Calculated properties

Task: estimate the DD-PBE0 on HSE06 geometries result for an interstitial iron atom (Feᵢ) in Ge-I (at the measured lattice, charge +1, spin 3/2, about C3v symmetry, nucleus: Ge with 4 Ge at 2.45 to 2.53 Å and 1 Fe at 2.79 Å, 2.79 Å from the atom with the most spin, mean of 3 alike).
Answer: net spin on the atom (in its Voronoi cell) 0.013 electrons

Task: estimate the binary-encounter-Bethe (BEB) theory on G0W0 levels//ωB97X-D3(BJ) result for gaseous SiH2(NMe2)2 (name: bis(dimethylamino)silane) (remark: this method missed its lab check).
Answer: peak total electron-impact ionization cross section 21.2 Å²

Q: What does DD-PBE0 on HSE06 geometries give for the strontium-copper pair (Sr(Hf)–Cuᵢ) in monoclinic HfO₂ (charge 0, spin 1/2, about C1 symmetry, nucleus: Hf with 7 O at 2.04 to 2.24 Å and 1 Cu at 2.55 Å, 2.55 Å from the atom with the most spin)?
A: The net spin on the atom (in its Voronoi cell) is -0.006 electrons.

Q: What does PBEsol ΔSCF on r²SCAN geometries give for an Al atom (bonded to 4 O at 1.75 to 1.91 Å and 1 F at 1.81 Å; bonded to the added F; 3.0 Å into the amorphous Al2O3 from the electrode's outer plane) at F on O's site (1.8 Å into the amorphous Al2O3 from the electrode's outer plane) in a stack of amorphous Al₂O₃ sandwiched between W(110) electrodes with 6.2 additional O atoms/nm² (remark: atoms' shifts narrowly missed their lab check; one small model of the interface; the stack has a lower, rebuilt form; includes a wider rearrangement of the stack; atoms move off their sites; the oxide's binding energies are probably too high)?
A: The core-level Al 2p binding energy (from the Fermi level, calibrated to one measured line) is 75.02 eV.

Task: estimate the RPBE//r²SCAN+rVV10 result for the ligand transfer F* + AlCl(CH3)2 → CH3* + AlFCl(CH3), which hands CH3 to a top Mg atom (originally bonded to 5 F; already with 1 CH3 in place of as many F) on MgF₂ (110) (1.58 nm² cell) (remark: not checked against measurements; the ligand ends on another atom).
Answer: reaction energy (from the separated reactants to the separated products) 1.13 eV

Task: estimate the HSE06 on r²SCAN geometries result for P-site Ge at the 90° In-core Shockley partial in cubic InP in #216 (Burgers vector 1/6⟨112⟩, line along ⟨110⟩, glide plane (111), core structure: glide set, with the double-period reconstruction, one defect per 16.7 Å of line) (remark: the same calculation in r2SCAN missed its lab check in Si; includes the potential of a charged line, which depends on the cell).
Answer: binding energy to the dislocation (positive if they attract, Fermi level 64% of the way up the gap, charge +1 at the core and -1 in the bulk) 0.85 eV and binding energy to the dislocation (positive if they attract, charge -1) 0.33 eV

Task: estimate the r²SCAN ΔSCF on r²SCAN+rVV10 geometries result for an N atom (in C9H17HfN2; bonded to 2 C and Hf; N-C 1.41 to 1.44 Å, N-Hf 2.12 Å) of reacted HfCp(NMe2)3 (split into C9H17HfN2 (on O) and C2H6N (on Sn)) on clean rutile SnO₂(110) (coverage 0.78 per nm²) (remark: not checked against measurements; other products may be lower).
Answer: core-level N 1s binding-energy shift (relative to N bonded to 2 C and Hf in gaseous HfCp(NMe2)3, a mean over 3 such atoms) 1.05 eV, initial-state part of the N 1s shift (relative to N bonded to 2 C and Hf in gaseous HfCp(NMe2)3, a mean over 3 such atoms) 2.51 eV and final-state (screening) part of the N 1s shift (relative to N bonded to 2 C and Hf in gaseous HfCp(NMe2)3, a mean over 3 such atoms) -1.46 eV

Q: What does HISS give for N on O's site near the interface of amorphous HfO2 on amorphous InGa3Zn2O8 (2.3 Å into the amorphous InGa3Zn2O8 from interface 1, at a site bonded to 2 Ga + 1 In) (remark: one site in one model; includes a wider rearrangement of the stack; not converged with the cell's size; the same calculation in HSE06 missed its lab check)?
A: The effective correlation energy U (charge +2) is -0.24 eV, the effective correlation energy U (charge +1) is 0.00 eV and the effective correlation energy U (charge 0) is 0.82 eV.

Q: What does HISS give for a Si dangling bond (backed by three Si, a centre of the Pb family) with added OH near the interface of SiO2 on Si0.75Ge0.25(110) strained to Si (1.0 Å into the Si0.75Ge0.25 from interface 1) (remark: one site in one model; shallow levels aren't counted; a lower structure may be missing; its depth differs with its charge)?
A: The stable charge across the gap of Si0.75Ge0.25 is 0.00 e.

Task: estimate the r²SCAN+rVV10 result for rutile TiO2 with 2 Y for Ti and 1 O vacancy in 8 formula units (lowest arrangement found, (110) film clamped to the lattice of RuO2, space group Cm) (remark: not checked against measurements; the rutile cell may be better seen as another phase, as it has trigonal-prismatic sites; the rutile cell is partly reconstructed; for one orientation of the dopants).
Answer: strain energy relative to the stress-free cell 81.7 meV per formula unit and mean in-plane stress (positive if tensile) -3.8 GPa

Task: estimate the r²SCAN+rVV10 on r²SCAN geometries result for interstitially incorporated Ge in amorphous La₂O₃ (Fermi level at mid-gap) (remark: not checked against measurements; a learned potential made the glass).
Answer: most stable charge state 2 e

Task: estimate the PBEsol on HSE06 geometries result for a manganese dopant on a zirconium site (MnZr) in monoclinic ZrO₂ (charge +2, spin 1/2, about C1 symmetry) (remark: the ground state is unsure; may be spin-contaminated).
Answer: net spin on all the Mn atoms 2.55 electrons, net spin on all the O atoms -1.64 electrons and net spin on all the Zr atoms 0.09 electrons

Q: What does HSE06 hybrid DFT give for O interstitial near the amorphous Al₂O₃/amorphous In₃GaZn₂O₈ interface (2.7 Å into the amorphous In3GaZn2O8 from interface 1, bonded to 1 In + 1 O + 1 Zn at charge +1, bonded to 2 Ga + 1 In at charge -2) (remark: one site in one model)?
A: The net spin moment (charge state -2) is 0.00 μB, the length of the O atom's shortest bond, to Ga (charge state -2) is 1.888 Å and the intrinsic atomic orbital (IAO) charge of the O atom (charge state -2) is -0.81 e.

Q: What does rev-vdW-DF2 give for solid V2(OiPr)8 (molecular crystal, space group P-1, 1 formula unit per primitive cell) (remark: this method missed its lab check on differences between like compounds; melting and decomposition are ignored; this method overstates metal-organics' vapor pressures, on average over tenfold; this functional's sublimation energies depend on the pseudopotentials)?
A: The log10 of the vapor pressure in Pa (0 °C) is -1.4, the log10 of the vapor pressure in Pa (25 °C) is 0.5, the log10 of the vapor pressure in Pa (50 °C) is 2.1, the log10 of the vapor pressure in Pa (100 °C) is 4.6 and the sublimation temperature at a vapor pressure of 1 Torr is 324 K.

Task: estimate the RPBE//r²SCAN+rVV10 result for the reaction Zr(N2H4)2* + 4 F* → Zr vacancy + ZrF4(N2H4)2(g) at a top Zr atom (originally bonded to 6 F) on β-ZrF₄ (100) surface (1.54 nm² cell) (remark: not checked against measurements; a state may be metastable).
Answer: desorption energy of the etch product 0.44 eV

Task: estimate the r2SCAN meta-GGA result for Al substituting for Mo at the coincidence interface of tetragonal MoSi2(110) with Ru(0001) (one solute atom per 1.24 nm², matched at 7:19 surface cells, rotated by 4.2°, Ru strained by 1.6% and 1.3%) (remark: this method missed its lab check; an idealized interface, with no sites tried inside the Ru; a lower structure may exist; a lower, rearranged form isn't counted; the conductor would break within itself first).
Answer: Rice-Wang change in the work of separation per solute atom (negative if embrittling) (solute on the MoSi2 fracture surface) -0.85 eV and change in the work of separation per area (solute on the MoSi2 fracture surface) -0.11 J/m²

Task: estimate the rev-vdW-DF2 result for O out-diffusion at the Si/Ti-terminated TiSi(210) surface (axes b < c < a, 1.0 O atoms/nm², from its most stable site up to 2.15 Å deep to that on the surface) (remark: not checked against measurements; a host atom moved far off its site).
Answer: overall barrier (without zero-point energy) 0.66 eV, zero-point correction to the barrier 0 eV and rate prefactor (300 °C) 5e+12 s⁻¹

Q: What does r²SCAN+rVV10 give for the band of the torsion of OH bonded to Si (mixed with the bend of OH bonded to Hf; one mode per cell) at the reacting site after the step O-HfI3* + H2O → O-HfI2(OH)* + HI (earlier: HfI4 binds at O-H and loses I as HI) on α-cristobalite SiO₂(101) surface with 4.9 single silanol groups per nm² (1.6 nm² cell) (remark: such values missed their lab check in r2SCAN+rVV10; the product may have lower forms; less sure, as it couples to atoms that were held)?
A: The harmonic wavenumber is 748 cm-1 and the harmonic wavenumber with D in place of H is 530 cm-1.

Task: estimate the HSE06+D3(BJ) result for an S-vacancy–F complex near the interface of h-BN on a single MoS₂ layer (1.5 Å into the monolayer MoS2 from interface 1) (remark: one site in one model; includes a wider rearrangement of the stack; a broken-symmetry spin state; not checked against measurements).
Answer: binding energy (positive if bound) relative to interstitial F 0.2 Å into the monolayer MoS2 (Fermi level at the CBM of monolayer MoS2) 1.2 eV

Task: estimate the HSE06 on r²SCAN+rVV10 geometries result for monoclinic ZrO₂:S (P21/c, S on 1.56% of anion sites) (stress-free, Zr32O63S cell) (remark: not checked against measurements).
Answer: energy relative to the polar Pca21 phase -60.8 meV per formula unit

Q: What does r2SCAN meta-GGA give for Ti substituting for Al at the Σ9 (221)[1-10] symmetric tilt grain boundary in CsCl-type RuAl (substituting on the most compressed Al site, one solute atom per 0.80 nm²) (remark: not checked against measurements)?
A: The segregation energy from a substitutional site in bulk RuAl (negative if bound) is 0.33 eV.

Task: estimate the B3LYP-D4/C-PCM result for the second transition state in the aqueous cleavage of the Si-N bond of SiCl(OH)2-NHSiH3 (a cluster model of nitride with leftover Cl) by water (helped by NH3) (3 further explicit waters, etchant at 1 mol/L, associative path; at this point: H transfer).
Answer: Si-N distance (bond to the leaving group) 1.901 Å and magnitude of the imaginary frequency 986 cm-1

Q: What does r2SCAN meta-GGA give for a-In-Ge-O (In:Ge = 5:1) containing an H_i defect (remark: a learned potential made the glass; not checked against measurements; only 5 of 18 sites gave a value; in r2SCAN it would probably ionise first at some sites)?
A: The standard deviation over sites of the lowest single-hop barrier (charge -1, from H on metal to a hydroxyl) is 0.24 eV.

Task: estimate the r²SCAN on r²SCAN+rVV10 geometries result for one Ar atom in MgSiO₃ (amorphous) (at one cell's lowest site, centred 2.69 Å from the nearest atom of the undisturbed glass, closest contact Ar to O 2.82 Å) (remark: not checked against measurements; a learned potential made the glass).
Answer: solution energy (from the free gas, negative if bound) 0.20 eV